Simulation summary

Formula	Symmetry	Case	Method	Remark	Result	experiment
TaTiMo2Al12	I4/mmm	neutral Mo vacancy, 32-atom cell, from the pure elements	PET-OMat-S (machine-learned potential)	-	defect formation energy 1.34 eV	-
La2Sb	Pnma	(001) surface, 10.5 Å film	r2SCAN meta-GGA	-	E$_{surf}$ 0.84 J/m^2	-
TaOsSb	F-43m	(110) surface, 13.1 Å film	r2SCAN meta-GGA	-	E$_{vac}$ − E$_F$ 4.28 eV	-
La$_2$IrAu$_3$Ga$_4$	P$\bar{4}$m2, No. 115	-	r2SCAN meta-GGA	-	a 4.385 Å; cell length c 10.54 Å	-
beta-Po	-	(10$\bar{1}$0) facet, 5.5 Å thick film	N12-SX	doubtful: it includes the strain energy of another functional's geometry	E$_{surf}$ 0.25 J/m^2	-
Mg$_2$Zn$_4$Se$_3$Te$_3$	Cm, No. 8	Te-site I (next to 4 Zn), 1 out of 9	DFT (PBEsol)	doubtful	substitutional energy 0.90 eV	-
Ba$_2$Ir$_3$O$_8$	C2/m, No. 12	neutral O vacancy (site 2 of 3), 26-atom supercell, referenced to the pure elements	HSE06 hybrid DFT	doubtful: it includes the strain energy of another functional's geometry	defect formation energy 3.14 eV	-
Sc$_2$InN$_3$	I4/mmm, No. 139	-	LDA (VWN)	doubtful	reciprocal of the direction-averaged inverse hole effective mass 0.362 m₀	-
Ba$_2$AuIn$_4$Ge$_3$	P$\bar{4}$m2, No. 115	-	r2SCAN+SOC	-	DOS within ~0.4 eV of E$_F$ 0.351 states/eV per atom	-
Pt5Pd	P4/mmm	(110) surface, 5.9 Å film	DFT-LDA	-	E$_{vac}$ − E$_F$ 5.90 eV	-
chalcopyrite CdSnP$_2$	-	P-site Cl, 1 out of 16	HSE06 hybrid DFT	-	calculated maximum bandgap in the neighbourhood of the Fermi energy 0.926 eV; calculated E$_{LUMO}$ − E$_{HOMO}$ 0.926 eV	undoped CdSnP2 (chalcopyrite, I-42d): band gap 1.17 eV (direct, lowest interband transition A)
GaAl$_2$P$_3$	Cc, No. 9	-	HSE06 hybrid DFT	-	crystallographic density D$_x$ 2.936 g/cm^3; avg. NN distance r$_{NN}$ 2.366 Å; a 6.695 Å; length of lattice vector b 11.60 Å; cell length c 6.695 Å; cell angle beta (conventional cell) 109.5 °	-
RhNi7	Fm-3m	Pt substituting for Ni (next to 10 Ni and 2 Rh), 1 in 28	PBEsol+DMFT	-	maximum long-time d-shell magnetic moment in the paramagnetic phase 0.428 μ_B; maximum short-time (τ = 0) d-shell moment 1.220 μ_B	-
auricupride (AuCu$_3$)	-	Au-site Hf, 1 out of 8	HSE06 hybrid DFT	-	DOS within ~0.4 eV of E$_F$ 0.266 states/eV per atom	-
Sc$_6$RuBi$_2$	P$\bar{6}$2m, No. 189	-	r2SCAN+SOC	-	DOS within ~0.4 eV of E$_F$ 0.931 states/eV per atom	-
Co$_2$HfSi$_2$	I4/mmm, No. 139	-	HSE06 hybrid DFT	-	DOS within ~0.4 eV of E$_F$ 0.289 states/eV per atom	-
Sr6Pt2Au	P-31m	(11-20) surface, 7.4 Å film	r2SCAN meta-GGA	-	avg. NN distance r$_{NN}$ 2.925 Å; z$_{max}$ − z$_{min}$ of the slab's atomic positions 5.752 Å; shortest interatomic distance 2.870 Å	-
Pb$_2$TiNbO$_6$	P4/mmm, No. 123	Pb-site Sn, 1 out of 8	HSE06 hybrid DFT	doubtful: it includes the strain energy of another functional's geometry	substitutional energy 0.45 eV	-
RhPt2Cu8	C2/m	neutral Cu vacancy (site 1 of 4), 33-atom cell	HISS	-	DOS within ~0.4 eV of E$_F$ 0.237 states/eV per atom	-
In$_2$Ga$_2$AlN$_5$	C2, No. 5	-	DFT (PBEsol)	-	longitudinal wave speed c$_L$ in a polycrystal 6.735 km s⁻¹; isotropic aggregate V$_S$ 3.678 km s⁻¹; Θ$_D$ (elastic) 524.0 K	-
Pd$_2$AgSn	Fm$\bar{3}$m, No. 225	(110) facet, 6.8 Å thick film	rev-vdW-DF2	doubtful: it includes the strain energy of another functional's geometry	E$_{surf}$ 1.10 J/m^2	-
4H-SiC	-	C-site Cl (site 1 of 2), 1 out of 16	DFT (PBEsol)	-	calculated maximum bandgap in the neighbourhood of the Fermi energy 1.032 eV; calculated E$_{LUMO}$ − E$_{HOMO}$ 0.000 eV	undoped SiC (4H, P63mc): band gap 3.26 eV (indirect)
Hf5Cu3	P4/mmm	-	DFT (PBEsol)	-	DOS within ~0.4 eV of E$_F$ 0.763 states/eV per atom	-
Sc$_3$Si$_5$	P31m, No. 157	neutral Si self-interstitial, 24 atoms per supercell	r2SCAN meta-GGA	doubtful: the average over energy may be far from the value at the Fermi level itself, and can even change the other way	DOS within ~0.4 eV of E$_F$ 0.387 states/eV per atom	-
SnS$_2$	R$\bar{3}$m, No. 166	Sn-site Mg (site 1 of 2), 1 out of 12	r2SCAN+rVV10	-	a 3.657 Å; cell length c 53.00 Å; average distance from the dopant site to its 6 nearest neighbors 2.584 Å; volume change per atom -1.504 %	-
Hf$_3$SiO$_8$	P$\bar{4}$3m, No. 215	-	optB88-vdW	-	calculated maximum bandgap in the neighbourhood of the Fermi energy 4.211 eV; calculated E$_{LUMO}$ − E$_{HOMO}$ 4.211 eV	-
La3IrPt	C2/m	-	DFT (PBEsol)	-	formation enthalpy -0.72 eV per atom	-
PdPtGe	P6$_3$mc, No. 186	neutral Pd vacancy, 36 atoms per supercell	r2SCAN meta-GGA	-	DOS within ~0.4 eV of E$_F$ 0.331 states/eV per atom	-
Ti$_2$ZnGe$_3$	-	(110)-oriented slab, ~8 Å thick, indexed on the ordered crystal's axes	r2SCAN meta-GGA	-	E$_{vac}$ − E$_F$ 4.27 eV	-
Bi$_3$Se$_4$	R$\bar{3}$m, No. 166	Se-site Br (6-fold site), 1 out of 16	r2SCAN+D3(BJ)	-	DOS within ~0.4 eV of E$_F$ 0.402 states/eV per atom	-
Nb$_{13}$W$_3$	Amm2, No. 38	-	rev-vdW-DF2	-	DOS within ~0.4 eV of E$_F$ 1.179 states/eV per atom	-
SrRu2SiP	I4mm	(100) surface, 8.2 Å film	r2SCAN meta-GGA	-	E$_{surf}$ 1.81 J/m^2	-